DFT results

At the r2SCAN meta-GGA level, CaPd2SbH in Cmcm shows a field gradient Vzz (Ca) of 0.73 ×10²¹ V/m², a field gradient's asymmetry (Ca) of 0.07, a quadrupole coupling size (Ca) of 0.716 MHz, a highest NQR line (Ca) of 0.153 MHz, a field gradient Vzz (Pd) of -4.66 ×10²¹ V/m² and a field gradient's asymmetry (Pd) of 0.56.

At the r²SCAN+rVV10 level, Tl6SeBr2Cl2 in C2/m shows a field gradient Vzz (Cl) of -2.37 ×10²¹ V/m², a field gradient's asymmetry (Cl) of 0.14, a quadrupole coupling size (Cl) of 4.69 MHz and a highest NQR line (Cl) of 2.35 MHz.

According to r2SCAN meta-GGA, MgNb2Co3Sb3 in Cc has a field gradient Vzz (Mg) of -0.27 ×10²¹ V/m², a field gradient's asymmetry (Mg) of 0.43, a quadrupole coupling size (Mg) of 1.28 MHz and a highest NQR line (Mg) of 0.370 MHz.

At the r2SCAN meta-GGA level, CaBi6V4O20 in P-1 shows a field gradient Vzz (Ca) of 2.77 ×10²¹ V/m², a field gradient's asymmetry (Ca) of 0.94, a quadrupole coupling size (Ca) of 2.73 MHz and a highest NQR line (Ca) of 0.530 MHz.

According to r2SCAN meta-GGA, ScRu2SiC in Cmcm has a field gradient Vzz (Sc) of 0.70 ×10²¹ V/m², a field gradient's asymmetry (Sc) of 0.09, a quadrupole coupling size (Sc) of 3.71 MHz, a highest NQR line (Sc) of 0.795 MHz, a field gradient Vzz (Ru) of -8.94 ×10²¹ V/m² and a field gradient's asymmetry (Ru) of 0.42.

According to r²SCAN+rVV10, Ag2InSnSe4 in Pmn21 has a field gradient Vzz (Ag) of 2.41 ×10²¹ V/m², a field gradient's asymmetry (Ag) of 0.54, a field gradient Vzz (In) of -1.67 ×10²¹ V/m², a field gradient's asymmetry (In) of 0.93, a quadrupole coupling size (In) of 31.1 MHz and a highest NQR line (In) of 4.80 MHz.

According to r2SCAN meta-GGA, Ti5Ir6In in Cmmm has a field gradient Vzz (In) of -6.09 ×10²¹ V/m², a field gradient's asymmetry (In) of 0.55, a quadrupole coupling size (In) of 114 MHz and a highest NQR line (In) of 18.5 MHz.

According to r2SCAN meta-GGA, Fe2As3 in R-3c has a field gradient Vzz (Fe) of 1.35 ×10²¹ V/m², a field gradient's asymmetry (Fe) of 0.00, a field gradient Vzz (As) of 16.4 ×10²¹ V/m², a field gradient's asymmetry (As) of 0.41, a quadrupole coupling size (As) of 123 MHz and a highest NQR line (As) of 63.2 MHz.

According to r2SCAN meta-GGA, Sr2Ni3RhSn4 in P-4m2 has a field gradient Vzz (Sr) of 0.73 ×10²¹ V/m², a field gradient's asymmetry (Sr) of 0.65, a quadrupole coupling size (Sr) of 5.38 MHz, a highest NQR line (Sr) of 0.865 MHz, a field gradient Vzz (Rh) of -0.27 ×10²¹ V/m² and a field gradient's asymmetry (Rh) of 0.00.

According to r²SCAN+rVV10, KBiGe2Cl8 in P-1 has a field gradient Vzz (K) of -1.68 ×10²¹ V/m², a field gradient's asymmetry (K) of 0.24, a quadrupole coupling size (K) of 2.45 MHz, a highest NQR line (K) of 1.23 MHz, a field gradient Vzz (Bi) of -15.5 ×10²¹ V/m² and a field gradient's asymmetry (Bi) of 0.75.

According to r2SCAN meta-GGA, Ba3RhZn2 in Pnma has a field gradient Vzz (Rh) of 4.47 ×10²¹ V/m² and a field gradient's asymmetry (Rh) of 0.24.

At the r2SCAN meta-GGA level, V12FeAl3 in Pmmm shows a field gradient Vzz (Fe) of 0.32 ×10²¹ V/m² and a field gradient's asymmetry (Fe) of 0.78.

At the r2SCAN meta-GGA level, La4InN in Cmcm shows a field gradient Vzz (In) of 9.10 ×10²¹ V/m², a field gradient's asymmetry (In) of 0.28, a quadrupole coupling size (In) of 170 MHz, a highest NQR line (In) of 28.1 MHz, a field gradient Vzz (N) of 0.42 ×10²¹ V/m² and a field gradient's asymmetry (N) of 0.61.

At the r2SCAN meta-GGA level, Ti4Bi3 in I-43d shows a field gradient Vzz (Ti) of 0.20 ×10²¹ V/m², a field gradient's asymmetry (Ti) of 0.00, a quadrupole coupling size (Ti) of 1.17 MHz, a highest NQR line (Ti) of 0.250 MHz, a field gradient Vzz (Bi) of 5.09 ×10²¹ V/m² and a field gradient's asymmetry (Bi) of 0.00.

At the r2SCAN meta-GGA level, Y2RhPtGa4 in Amm2 shows a field gradient Vzz (Rh) of 4.10 ×10²¹ V/m² and a field gradient's asymmetry (Rh) of 0.78.

According to r²SCAN+rVV10, C6H15SSb in P31c has a field gradient Vzz (Sb) of 7.23 ×10²¹ V/m², a field gradient's asymmetry (Sb) of 0.00, a quadrupole coupling size (Sb) of 95.0 MHz, a highest NQR line (Sb) of 28.5 MHz, a field gradient Vzz (S) of 20.3 ×10²¹ V/m² and a field gradient's asymmetry (S) of 0.00.